Relaxed structures from a DFT study of C on N's site at the perfect basal screw dislocation in AlN (P63mc)

They can include metastable forms and reference structures, such as a clean host or a free molecule. Learned potentials proposed many of the starting structures, and made any amorphous part.

The defect in the dipole's cell (Al288CN287, charge +3), relaxed in r2SCAN:
576
Lattice="16.2484 -14.9327 1.5532 16.1962 14.9327 -1.5536 0 0 12.4276" pbc="T T T"
N 22.735 7.167 -0.659
Al 10.14 7.744 -0.582
Al 20.941 7.769 -0.486
N 20.945 9.662 -0.452
N 20.941 4.686 -0.406
Al 11.947 5.277 -0.386
N 11.933 7.18 -0.428
N 17.341 7.17 -0.372
Al 15.55 7.753 -0.353
Al 11.947 10.22 -0.407
N 15.547 4.684 -0.293
Al 17.339 5.276 -0.312
N 15.55 9.652 -0.338
Al 17.348 10.241 -0.341
N 17.334 12.138 -0.261
N 11.927 2.202 -0.18
N 17.326 2.19 -0.168
Al 15.531 2.786 -0.16
Al 15.551 12.716 -0.212
N 20.883 -0.333 0.038
Al 17.327 0.293 0.032
Al 22.581 0.32 0.033
Al 30.927 0.283 0.009
N 15.55 -0.299 0.084
Al 11.956 0.295 0.143
Al 15.542 -2.197 0.237
N 3.772 2.199 0.195
N 11.957 -2.796 0.349
Al 20.901 -2.231 0.298
N 10.2 -0.3 0.345
Al 29.063 2.809 0.291
N 22.703 -2.808 0.507
Al 10.175 -2.185 0.502
Al 25.26 0.363 0.544
N 25.395 2.224 0.543
Al 7.439 2.79 0.514
N 10.155 -5.272 0.635
Al 22.706 -4.722 0.59
N 7.434 4.692 0.574
Al 25.442 5.265 0.658
Al 6.54 -4.667 0.936
N 9.207 7.174 0.941
Al 23.645 7.769 0.876
N 26.391 -5.275 0.963
N 6.526 -2.77 0.969
Al 23.621 2.818 1.015
N 23.644 4.688 0.956
Al 9.219 5.266 0.953
N 20.038 7.175 1.082
Al 12.852 7.748 1.135
N 12.855 9.645 1.136
Al 20.038 10.251 1.121
Al 4.738 -2.199 1.188
Al 26.428 -2.192 1.172
N 9.177 2.198 1.225
N 12.853 4.69 1.189
N 18.245 4.684 1.245
Al 14.648 5.271 1.248
Al 20.032 5.286 1.153
N 14.644 7.169 1.197
Al 18.243 7.761 1.175
N 18.244 9.655 1.201
Al 14.654 10.229 1.22
N 28.186 -2.811 1.264
Al 6.483 0.327 1.316
N 20.017 2.185 1.297
N 14.648 12.127 1.319
Al 18.241 12.73 1.302
N 4.722 -0.302 1.394
N 14.631 2.195 1.41
Al 12.841 2.792 1.361
Al 18.22 2.79 1.361
N 31.799 -0.317 1.52
Al 1.143 0.293 1.506
N 18.236 -0.306 1.609
N 23.701 -0.282 1.555
Al 14.646 0.294 1.623
Al 19.999 0.297 1.572
Al 28.22 0.31 1.609
N 14.638 -12.757 1.728
Al 18.241 -12.141 1.725
N 12.87 -0.298 1.712
N 26.485 -0.335 1.676
N 14.649 -2.791 1.81
Al 18.225 -2.206 1.783
N 28.153 2.197 1.825
Al 4.681 2.803 1.789
N 18.243 -10.245 1.856
Al 20.035 -9.651 1.929
Al 14.655 -9.65 1.887
N 14.642 -7.762 1.927
Al 18.232 -7.174 1.923
N 18.234 -5.278 1.895
Al 14.643 -4.685 1.908
N 20.021 -2.799 1.86
Al 12.858 -2.195 1.872
Al 9.221 0.278 1.891
N 6.437 2.184 1.94
N 12.856 -10.252 1.969
N 20.03 -7.756 2
Al 12.849 -7.168 2.009
N 12.853 -5.28 2.004
Al 20.019 -4.7 1.952
Al 23.665 -2.229 2.046
N 9.236 -2.772 2.103
Al 26.375 2.81 2.059
Al 6.494 5.263 2.115
N 9.241 -7.774 2.198
Al 23.659 -7.187 2.213
N 23.67 -5.271 2.153
Al 9.246 -4.67 2.203
N 26.364 4.683 2.187
N 7.455 -5.266 2.464
Al 25.458 -4.7 2.499
Al 7.457 -2.182 2.511
N 10.156 4.689 2.548
Al 22.73 5.287 2.527
N 22.735 7.175 2.455
Al 10.136 7.746 2.509
N 25.427 -2.784 2.617
N 22.694 2.183 2.645
Al 20.941 7.77 2.622
N 3.829 -2.787 2.741
N 7.503 -0.286 2.724
N 20.942 4.691 2.704
Al 11.946 5.273 2.718
N 11.932 7.175 2.676
N 17.343 7.169 2.735
N 20.945 9.663 2.656
Al 11.953 10.211 2.684
Al 10.152 2.798 2.767
Al 20.909 2.804 2.816
N 15.549 4.683 2.814
Al 17.341 5.274 2.794
Al 15.55 7.751 2.751
N 15.551 9.647 2.767
Al 17.346 10.241 2.765
N 17.338 12.138 2.847
Al 29.121 -2.214 2.857
N 11.929 2.196 2.928
N 17.328 2.191 2.938
Al 15.533 2.785 2.946
Al 15.555 12.722 2.891
N 2.036 -0.304 3.029
Al 3.817 0.307 2.998
N 20.966 -0.31 3.142
N 29.145 -0.317 3.089
Al 17.333 0.295 3.142
Al 22.707 0.334 3.068
Al 30.918 0.291 3.099
N 15.554 -0.299 3.193
Al 11.955 0.293 3.25
N 17.34 -12.743 3.257
Al 15.56 -12.143 3.296
N 17.337 -2.791 3.348
Al 15.543 -2.197 3.345
Al 25.502 0.279 3.336
N 3.774 2.198 3.303
N 15.549 -10.252 3.423
Al 17.344 -9.654 3.417
Al 17.332 -4.688 3.439
Al 20.932 -2.214 3.4
Al 29.081 2.8 3.382
N 20.946 -10.231 3.481
N 17.336 -7.761 3.471
Al 15.542 -7.168 3.478
N 15.543 -5.276 3.463
N 20.948 -5.277 3.518
N 11.957 -2.796 3.456
N 10.198 -0.3 3.452
Al 11.959 -9.645 3.556
N 11.945 -7.76 3.575
Al 20.94 -7.181 3.564
Al 11.951 -4.686 3.565
N 22.726 -2.776 3.59
Al 10.174 -2.186 3.609
N 25.426 2.161 3.605
Al 7.44 2.789 3.62
N 22.739 -7.764 3.738
Al 10.151 -7.165 3.735
N 10.156 -5.271 3.743
Al 22.731 -4.692 3.672
N 7.434 4.689 3.678
Al 25.445 5.285 3.773
N 26.395 -5.277 4.045
Al 6.54 -4.667 4.044
N 9.205 7.17 4.04
Al 23.645 7.777 3.987
N 6.526 -2.77 4.077
Al 23.653 2.792 4.116
N 23.66 4.675 4.065
Al 9.219 5.263 4.053
N 20.037 7.176 4.191
Al 12.854 7.743 4.234
N 12.857 9.639 4.24
Al 20.038 10.251 4.228
Al 4.739 -2.199 4.295
Al 26.445 -2.227 4.251
N 9.179 2.2 4.335
N 12.853 4.688 4.296
Al 20.031 5.287 4.261
N 14.645 7.167 4.304
Al 18.242 7.761 4.282
N 18.244 9.655 4.308
Al 14.655 10.227 4.321
N 28.208 -2.826 4.366
Al 6.484 0.328 4.425
N 20.016 2.187 4.402
N 18.244 4.684 4.353
Al 14.649 5.269 4.354
N 14.649 12.125 4.425
Al 18.241 12.73 4.409
N 4.724 -0.301 4.503
N 14.63 2.195 4.516
Al 12.841 2.79 4.466
Al 18.222 2.789 4.468
N 31.805 -0.311 4.622
Al 1.144 0.294 4.612
N 26.546 -0.363 4.68
N 18.258 -0.303 4.709
N 23.818 -0.29 4.73
Al 14.645 0.294 4.728
Al 20.033 0.3 4.664
Al 28.275 0.289 4.676
N 14.662 -12.745 4.837
Al 18.244 -12.14 4.832
N 12.869 -0.297 4.819
N 14.649 -2.791 4.917
Al 18.236 -2.204 4.885
N 28.169 2.183 4.926
Al 4.681 2.803 4.896
N 18.244 -10.244 4.962
Al 14.659 -9.651 4.996
Al 20.036 -9.65 5.033
N 14.645 -7.762 5.035
Al 18.236 -7.173 5.028
N 18.24 -5.277 4.999
Al 14.644 -4.685 5.015
Al 20.027 -4.695 5.05
N 20.032 -2.794 4.957
Al 12.858 -2.194 4.979
Al 9.222 0.28 5
N 6.439 2.187 5.05
N 12.865 -10.25 5.08
N 20.032 -7.755 5.102
Al 12.853 -7.167 5.118
N 12.854 -5.278 5.113
Al 23.69 -2.229 5.136
Al 26.389 2.788 5.135
N 9.237 -2.771 5.21
Al 6.494 5.261 5.217
N 9.24 -7.761 5.311
Al 23.657 -7.188 5.31
N 23.67 -5.271 5.251
Al 9.247 -4.669 5.311
N 26.367 4.665 5.287
N 7.455 -5.26 5.574
Al 25.462 -4.711 5.57
Al 7.457 -2.181 5.619
Al 22.733 5.279 5.629
N 22.736 7.169 5.562
Al 10.141 7.731 5.598
N 25.445 -2.8 5.707
N 22.691 2.17 5.743
N 10.153 4.702 5.66
Al 20.941 7.769 5.729
N 3.83 -2.787 5.849
N 7.504 -0.285 5.832
N 20.943 4.689 5.811
Al 11.949 5.273 5.823
N 11.936 7.173 5.78
N 17.342 7.17 5.842
N 20.945 9.663 5.763
Al 11.95 10.203 5.779
Al 10.151 2.805 5.876
Al 20.909 2.8 5.918
N 15.547 4.684 5.921
Al 17.339 5.275 5.9
Al 15.55 7.752 5.857
N 15.55 9.65 5.873
Al 17.347 10.241 5.87
Al 29.121 -2.223 5.954
N 11.928 2.203 6.037
N 17.324 2.19 6.042
N 17.335 12.139 5.955
Al 15.552 12.718 5.993
N 2.037 -0.304 6.138
Al 3.818 0.308 6.106
Al 15.531 2.786 6.052
N 29.149 -0.327 6.2
Al 25.511 0.249 6.163
Al 17.333 0.293 6.237
Al 22.719 0.319 6.159
Al 30.92 0.289 6.194
N 15.554 -0.298 6.295
N 20.972 -0.311 6.252
N 17.348 -12.742 6.367
Al 15.568 -12.142 6.402
N 17.34 -2.793 6.449
Al 15.545 -2.197 6.449
Al 11.955 0.297 6.358
N 3.775 2.199 6.412
N 15.555 -10.251 6.534
Al 17.347 -9.653 6.524
Al 17.335 -4.689 6.542
Al 20.936 -2.216 6.5
Al 29.083 2.796 6.475
N 20.946 -10.23 6.588
N 17.339 -7.76 6.577
Al 15.545 -7.169 6.585
N 15.545 -5.277 6.569
N 20.943 -5.281 6.62
N 11.957 -2.795 6.564
N 10.199 -0.297 6.561
Al 11.962 -9.651 6.659
N 11.944 -7.763 6.682
Al 20.938 -7.184 6.667
Al 11.952 -4.684 6.673
N 22.729 -2.785 6.686
Al 10.174 -2.184 6.717
N 25.42 2.126 6.68
Al 7.442 2.797 6.729
N 22.737 -7.768 6.838
Al 10.153 -7.16 6.845
Al 22.723 -4.698 6.76
N 7.438 4.704 6.789
N 10.157 -5.268 6.852
Al 25.444 5.274 6.872
N 26.396 -5.3 7.128
Al 23.645 7.772 7.092
Al 6.54 -4.665 7.152
N 6.526 -2.768 7.185
Al 23.65 2.782 7.202
N 23.66 4.664 7.169
Al 9.223 5.281 7.168
N 9.212 7.211 7.157
Al 26.424 -2.247 7.305
N 20.036 7.176 7.297
Al 12.856 7.74 7.335
N 12.857 9.64 7.342
Al 20.037 10.251 7.335
Al 4.739 -2.198 7.403
N 9.178 2.206 7.443
N 12.85 4.7 7.408
Al 20.029 5.287 7.365
N 14.645 7.169 7.412
Al 18.241 7.762 7.389
N 18.241 9.657 7.415
Al 14.659 10.23 7.424
N 28.192 -2.832 7.469
Al 6.484 0.332 7.53
N 20.006 2.185 7.505
N 18.242 4.686 7.459
Al 14.65 5.27 7.462
N 14.632 12.135 7.531
Al 18.238 12.73 7.517
N 4.724 -0.299 7.612
N 14.629 2.198 7.623
Al 12.84 2.797 7.576
Al 18.214 2.791 7.572
N 26.49 -0.374 7.66
N 31.799 -0.315 7.726
Al 1.144 0.293 7.717
Al 28.225 0.289 7.739
N 18.238 -0.308 7.808
Al 14.645 0.295 7.833
Al 20.001 0.297 7.753
N 14.665 -12.747 7.944
Al 18.244 -12.14 7.941
N 12.87 -0.296 7.926
N 23.746 -0.316 7.903
N 14.65 -2.791 8.022
Al 18.233 -2.208 7.988
N 28.16 2.175 8.019
Al 4.681 2.805 8.004
N 18.244 -10.244 8.072
Al 14.66 -9.652 8.102
Al 20.036 -9.651 8.14
N 14.645 -7.763 8.142
Al 18.234 -7.174 8.135
N 18.237 -5.279 8.106
Al 14.644 -4.685 8.121
N 20.033 -2.803 8.058
Al 12.859 -2.193 8.086
Al 9.222 0.283 8.108
N 12.865 -10.254 8.188
N 20.033 -7.755 8.208
Al 12.852 -7.168 8.224
N 12.854 -5.279 8.22
Al 20.025 -4.702 8.153
Al 23.648 -2.243 8.244
N 6.44 2.192 8.156
Al 26.384 2.773 8.215
N 9.236 -2.77 8.318
Al 6.493 5.265 8.331
N 9.24 -7.769 8.416
Al 23.641 -7.202 8.412
N 23.636 -5.294 8.351
Al 9.246 -4.668 8.418
N 26.362 4.648 8.387
Al 25.414 -4.775 8.609
N 7.455 -5.264 8.68
N 25.402 -2.869 8.732
Al 7.457 -2.179 8.726
Al 22.733 5.271 8.734
N 22.736 7.162 8.667
Al 10.134 7.78 8.721
N 22.67 2.165 8.844
N 10.155 4.709 8.765
Al 20.942 7.766 8.836
N 7.504 -0.282 8.938
N 20.939 4.69 8.916
Al 11.943 5.291 8.933
N 11.923 7.212 8.89
N 17.34 7.172 8.949
N 20.946 9.661 8.869
Al 12.011 10.179 8.904
N 3.827 -2.786 8.957
Al 29.098 -2.232 9.045
Al 25.32 0.244 8.985
Al 10.151 2.81 8.983
Al 20.891 2.807 9.02
N 15.547 4.685 9.029
Al 17.339 5.277 9.008
Al 15.548 7.755 8.965
N 15.543 9.655 8.981
Al 17.344 10.243 8.979
N 11.927 2.203 9.143
N 17.323 2.189 9.149
N 17.327 12.142 9.061
Al 15.543 12.72 9.104
N 2.03 -0.303 9.246
Al 3.814 0.308 9.214
Al 22.587 0.316 9.213
Al 15.53 2.787 9.159
N 29.095 -0.326 9.292
Al 17.327 0.292 9.344
Al 30.928 0.286 9.281
N 15.55 -0.299 9.402
N 20.889 -0.33 9.353
N 17.342 -12.743 9.476
Al 15.563 -12.143 9.506
Al 11.956 0.297 9.464
N 3.772 2.2 9.518
N 15.55 -10.255 9.645
Al 17.346 -9.655 9.632
Al 17.333 -4.69 9.649
N 17.339 -2.793 9.555
Al 15.543 -2.197 9.555
Al 20.912 -2.23 9.613
Al 29.065 2.822 9.555
N 20.946 -10.227 9.696
N 17.337 -7.762 9.684
Al 15.543 -7.168 9.692
N 15.544 -5.277 9.676
N 20.936 -5.284 9.733
N 11.957 -2.796 9.67
N 10.199 -0.298 9.667
Al 11.955 -9.65 9.759
N 11.941 -7.766 9.788
Al 20.931 -7.187 9.777
Al 11.951 -4.686 9.779
N 22.723 -2.801 9.812
Al 10.175 -2.184 9.823
N 25.417 2.083 9.765
Al 7.442 2.797 9.836
Al 22.714 -4.72 9.875
N 7.438 4.704 9.897
N 22.736 -7.759 9.954
Al 10.15 -7.164 9.951
N 10.156 -5.272 9.958
Al 25.443 5.261 9.979
Al 23.646 7.771 10.196
N 26.38 -5.139 10.265
Al 6.54 -4.666 10.258
N 6.526 -2.768 10.29
Al 26.361 -2.823 10.317
Al 23.632 2.764 10.309
N 23.657 4.647 10.274
Al 9.221 5.285 10.271
N 9.211 7.217 10.254
N 20.035 7.175 10.404
Al 20.037 10.25 10.441
Al 4.739 -2.198 10.509
N 9.178 2.203 10.547
N 12.85 4.701 10.508
Al 20.028 5.287 10.473
N 14.643 7.172 10.518
Al 12.855 7.747 10.463
Al 18.241 7.762 10.496
N 12.858 9.649 10.472
N 18.242 9.657 10.52
Al 14.66 10.232 10.545
N 28.18 -2.817 10.569
Al 6.484 0.331 10.637
N 20.007 2.184 10.615
N 18.241 4.685 10.566
Al 14.649 5.272 10.569
N 14.629 12.135 10.639
Al 18.238 12.73 10.623
N 4.723 -0.3 10.717
N 14.629 2.198 10.731
Al 12.84 2.797 10.681
Al 18.213 2.79 10.681
N 31.773 -0.308 10.835
Al 1.133 0.293 10.825
N 18.224 -0.308 10.921
N 23.554 -0.307 10.913
Al 14.645 0.295 10.941
Al 19.983 0.296 10.874
Al 28.525 0.4 10.877
Al 18.241 -12.141 11.048
N 12.87 -0.297 11.032
C 24.924 -0.203 10.98
N 14.637 -12.756 11.052
N 14.65 -2.791 11.129
Al 18.224 -2.208 11.099
N 28.132 2.167 11.127
Al 4.681 2.805 11.11
N 18.243 -10.245 11.179
Al 20.034 -9.651 11.249
Al 14.657 -9.65 11.21
N 14.642 -7.763 11.249
Al 18.231 -7.175 11.244
N 18.232 -5.28 11.214
Al 14.643 -4.686 11.228
N 20.022 -2.807 11.172
Al 12.859 -2.193 11.192
Al 9.222 0.281 11.214
N 12.856 -10.251 11.294
N 20.029 -7.756 11.318
Al 12.849 -7.17 11.332
N 12.853 -5.281 11.327
Al 20.018 -4.706 11.267
N 6.438 2.189 11.26
Al 26.329 2.733 11.349
N 9.236 -2.771 11.424
Al 23.636 -2.374 11.398
Al 6.494 5.265 11.44
N 9.24 -7.779 11.522
Al 23.644 -7.189 11.529
N 23.652 -5.26 11.48
Al 9.246 -4.668 11.524
N 26.357 4.627 11.491
N 7.456 -5.265 11.785
Al 7.457 -2.18 11.832
Al 22.73 5.279 11.837
Al 25.427 -4.764 11.874
N 25.44 -2.777 11.91
N 10.153 4.703 11.867
N 7.503 -0.284 12.044
N 22.689 2.148 11.965
N 3.827 -2.787 12.061
Al 10.15 2.805 12.087
Al 20.899 2.802 12.128
Al 29.092 -2.235 12.175
N 2.029 -0.303 12.348
Al 3.814 0.307 12.318
N 29.089 -0.33 12.42
N 17.334 -12.744 12.579
Al 15.554 -12.145 12.616
N 15.547 -10.256 12.748
Al 17.343 -9.655 12.739
N 17.337 -2.792 12.667
N 20.946 -10.227 12.803
N 17.335 -7.762 12.793
Al 15.542 -7.168 12.799
N 15.543 -5.277 12.783
N 20.931 -5.286 12.843
Al 17.331 -4.689 12.759
Al 11.945 -9.656 12.871
N 11.938 -7.77 12.895
Al 20.931 -7.188 12.887
Al 11.951 -4.686 12.885
N 22.739 -7.758 13.062
Al 10.149 -7.164 13.056
